DFT results

MgTi4N5 (space group C2/m) by r2SCAN -> ρph(300 K) along the best-conducting direction (r2SCAN) 32.79 uOhm cm, resistivity anisotropy ρ_max/ρ_min (r2SCAN) 1.35, r2SCAN electron-phonon resistivity at 77 K in the Ziman approximation 2.93 uOhm cm, r2SCAN relative temperature coefficient of the electron-phonon resistivity, d(ln ρ)/dT, at 300 K 0.442 % per K, r2SCAN Drude scattering time τ at 300 K 5.8 fs, r2SCAN plasma frequency 4.68 eV
HgLiKTe₂ (space group I4̄m2) by DD-r2SCANH with spin-orbit coupling -> calculated Eg 1.5 eV
Ti4Rh3 (space group R-3), (11-20) surface by r2SCAN -> E_vac − EF 3.9 eV
Nd₂N (space group R3̄m) by rev-vdW-DF2 -> enthalpy of formation -1.0 eV atom⁻¹
CuAg₂SbTe₄ (space group I4̄2m), element: Te by r2SCAN+rVV10, harmonic -> lowest zone-centre optical mode frequency calculated with r2SCAN (negative if imaginary) 34 cm-1, highest q = 0 phonon frequency from the analytic part of the r2SCAN dynamical matrix 175 cm-1, lowest r2SCAN vibrational frequency among modes that double the unit cell (negative for an imaginary mode) 21 cm-1, frequency of the leading phonon instability in r²SCAN (negative, 0 if no mode is unstable) 0 cm-1, phonon cutoff frequency from r2SCAN 178 cm-1, avg. phonon freq. (DFT, r2SCAN) 103 cm-1
Nb₇B₄C₄ (space group Immm) by r2SCAN -> hyperbolic bandwidth 0.00 eV, C* (CIE L*C*h) 3, lightness in CIE L*a*b* colour space 80.2, CIELAB red–green component -2, b* component in CIE L*a*b* color space 3, plasma energy (minimum over polarisation directions) 1.91 eV
zincblende magnesium selenide by PBEsol, with HSE06's band energies -> acoustic-mode share of the resistance to electron transport, to the nearest 5 percent 10 %, electron momentum scattering time 40 fs, best-axis electron mobility from a full-matrix-element calculation 320 cm2/V·s, abs(S) at ne = 10¹⁸ cm⁻³ (same model) 250 μV/K, DOS effective mass m*d of electrons with HSE06 band energies 0.21 m_e, ρ_acoustic/ρ_total for holes, to the nearest 5% 20 %
P2H (space group C2/m), (001) surface by r2SCAN+rVV10 -> specific surface energy 0.1 J/m^2
gamma-sodium ferrite by r2SCAN+U -> bulk modulus K 72 GPa
CrIn₃O₆ (space group Ia3̄), temperature: 300 by Boltzmann equation in PET-OMat, on a structure that the potential relaxed and DFT didn't (remark: without scattering by spins) -> average κL at 300 K (MLIP, BTE) 12.00 W/(m·K), κph at 300 K along the most thermally conductive direction, from the BTE using a machine learning potential (MLP) 12.00 W/(m·K), smallest eigenvalue of κ_lat (ML potential, phonon BTE, T = 300 K) 12.00 W/(m·K), lattice thermal conductivity anisotropy ratio κ_max/κ_min at 300 K (BTE, machine-learned potential) 1.00, average isotopically pure lattice thermal conductivity at 300 K (BTE, machine-learning potential) 12.01 W/(m·K), MLIP lattice thermal conductivity in the a direction at 300 K from the phonon BTE 12.00 W/(m·K)
SnSrBr₄ (space group C2/m) by AMSET without the carriers' screening of phonons (r2SCAN's bands fitted to HSE06's, with spin-orbit coupling) -> AMSET-predicted Seebeck coefficient α at 900 K for 10¹⁹ cm⁻³ electron doping -480 μV/K, Fröhlich scattering rate for electrons in the pristine material at 900 K 1760.8 per ps, fraction of electron scattering due to polar phonons in the pure crystal at 900 K 88 %, electrical conductivity σ calculated with AMSET for 10¹⁹ cm⁻³ electron doping at 900 K 2 S/cm
CsCl-type MoTa by r2SCAN, quasi-harmonic to first order -> mean linear thermal expansion coefficient at 300 K from r2SCAN 5.8 ×10⁻⁶ K⁻¹, average linear thermal expansion coefficient from 300 to 1000 K calculated with r2SCAN 6.3 ×10⁻⁶ K⁻¹, r2SCAN-calculated mean Grüneisen constant at 300 K 1.74, (∂P/∂T)_V at 300 K (r2SCAN) 4.15 MPa/K